Computed values

[DFT (r2SCAN)] Nb3Ni4 [I4/mmm], -1.5% biaxial strain in the (110) plane: strain normal to the (110) plane = 1.359 %
[PET-OMat-S (machine-learned potential)] Ta4CrMn3 [P4/mmm]: lowest optical phonon at the zone centre (negative if imaginary) = 62.31 cm⁻¹
[DFT (r2SCAN)] BiScBa2N6 [P4/mmm]: lattice constant a = 4.340 Å, lattice constant c = 8.570 Å, density = 6.302 g/cm³, mean distance to the nearest neighbour = 2.325 Å, shortest distance from Sc to its first shell of neighbours = 2.126 Å, longest distance from Sc to its first shell of neighbours = 2.170 Å
[DFT (r2SCAN)] Cu2SrSiS4 [P-42c], pressurized to 3 GPa (remark: doubtful): electron effective mass = 0.42 electron masses
[DFT (PBEsol)] Al4RhNi [Cmmm]: formation energy = -0.60 eV per atom
[PBEsol+DMFT] W2NbHfSi2 [Amm2]: largest lasting moment of a d shell in the paramagnet = 0.068 μB, largest instantaneous moment of a d shell = 1.702 μB, mass enhancement of the quasiparticles = 1.025
[MACE-MPA-0 (machine-learned potential)] PbFeMn2 [P4/mmm] (remark: doubtful: it relaxed to a cell whose proportions differ from the given one's by over 8%): bulk modulus = 81 GPa
[r2SCAN+rVV10] CrCsO2 [Fd-3m]: formation energy = -1.90 eV per atom
[PBEsol+DMFT] W2CoNiSi2 [R-3m]: largest lasting moment of a d shell in the paramagnet = 0.124 μB, largest instantaneous moment of a d shell = 1.366 μB, mass enhancement of the quasiparticles = 1.121
[WC] rock-salt ScSe [Fm-3m], -1.5% biaxial strain in the (111) plane: density of states within about 0.2 eV of the Fermi level = 0.585 states/eV per atom, mean Fermi velocity = 6.606 10⁵ m/s, energy relative to the unstrained cell = 3.168 meV/atom, mean in-plane stress, positive in tension = -1.604 GPa
[hybrid DFT (HSE06)] CrSrO2 [P4/mmm]: largest spin moment on one atom = 3.434 μB
[SCAN+rVV10] ScInS2 [R-3m]: hole mass (harmonic mean over directions) = 0.290 m_e
[DFT (LDA)] Sn4CuAuPd2 [P-31m]: density of states within about 0.4 eV of the Fermi level = 0.382 states/eV per atom
[DFT (r2SCAN)] C16H28AgN2O2 [C2/c] (remark: doubtful: the cells may be in different spin or electronic states, so their differences needn't come from the stated change): theoretical band gap = 0.00 eV
[rev-vdW-DF2] ScGe2BiTe5 [P3m1]: theoretical smallest direct gap = 0.663 eV
[DFT (PBEsol)] K3SiBr7 [P4/mbm]: formation energy = -1.37 eV per atom
[DFT (LDA)] BaAg2PbSSe3 [Cm]: density of states within about 0.2 eV of the Fermi level = 0.548 states/eV per atom
[DFT (PBEsol)] ZnCd6Te7 [R3m]: volume = 33.4 Å³ per atom
[MACE-MPA-0 (machine-learned potential)] Pd8Mn [I4/mmm] (remark: without LO-TO splitting): highest zone-center phonon = 190 cm⁻¹
[hybrid DFT (HSE06)] Cd2Ge3O8 [C2/m], under uniaxial strain of +1.2% in the [100] direction: theoretical smallest direct gap = 3.594 eV
[mBJ] theta-Al2O3 [C2/m], under uniaxial strain of +3.6% in the [100] direction: theoretical band gap = 6.50 eV; vs expt.: unstrained Al2O3 (θ, C2/m): band gap 7.4 eV
[DFT (PBEsol)] Cu4Sr2Ba [Immm]: volume = 25.4 Å³ per atom
[DFT (r2SCAN)] Ga2MgTe4 [Fmm2]: volume = 32.3 Å³ per atom
[hybrid DFT (HSE06)] Cr2InLuO8 [P-3m1]: theoretical smallest direct gap = 2.265 eV, hole mass (harmonic mean over directions) = 1.571 m_e